Computed values

An ordered monolayer of the amine C10H6F17N (R-NH2 → RNH2*, R = 1H,1H,2H,2H-perfluorodecyl) on bare monoclinic ZrO2(-111) (3.38 molecules per nm², 3 per cell) was studied in rev-vdW-DF2 (remark: not checked against measurements), where its ΔE_rxn per molecule (vs uncoated surface + gas, negative if favourable) equals -1.72 eV and its reaction energy per unit area relative to the uncoated surface and gas-phase molecules (negative = favorable) equals -5.8 eV/nm². An ordered monolayer of the phosphonic acid C10H6F17O3P (R-PO(OH)2 → RPO3H* + H*, R = 1H,1H,2H,2H-perfluorodecyl, H* on a surface anion) on clean GaN(10-10) surface (grafting density 2.03 molecules/nm², 1 per simulation cell) was studied in optB88-vdW on rev-vdW-DF2 geometries (remark: not checked against measurements; protons moved, so the layer isn't quite the equation's product), where its ΔE_rxn per molecule (vs uncoated surface + gas, negative if favourable) equals -6.38 eV. Within rev-vdW-DF2, an ordered monolayer of the sulfonic acid C4H10O3S (R-SO3H → RSO3* + H*, R = butyl, H* on a surface anion) on bare hexagonal La2O3(0001) (4.99 molecules per nm², 2 per cell) (remark: not checked against measurements; includes a rearrangement of the surface) is found to have a ΔE_rxn per molecule (vs uncoated surface + gas, negative if favourable) of -2.29 eV and a reaction energy per unit area relative to the uncoated surface and gas-phase molecules (negative = favorable) of -11.4 eV/nm². Within BEEF-vdW on rev-vdW-DF2 geometries, an ordered monolayer of the carboxylic acid C8H8O2 (R-COOH → RCOO* + H*, R = benzyl, H* on a surface anion) on adsorbate-free monoclinic WO₃(001) surface (grafting density 1.84 molecules/nm², 1 per simulation cell) (remark: not checked against measurements; protons moved, so the layer isn't quite the equation's product) is found to have a ΔE_rxn per molecule (vs uncoated surface + gas, negative if favourable) of -1.08 eV.